Calculated properties

rutile SnO2 (P4_2/mnm), Cd substitutional on Sn, charge +1, spin 3/2, about C1 symmetry, nucleus: Sn with 6 O at 1.99 to 2.12 Å, 2.12 Å from the atom with the most spin by PBEsol on HSE06 geometries (remark: another electronic state than HSE06's; the isotropic part lacks core polarization) -> isotropic ¹¹⁹Sn hyperfine coupling a 57.1 MHz, axial ¹¹⁹Sn hyperfine coupling b (A∥ = a + 2b) 0.45 MHz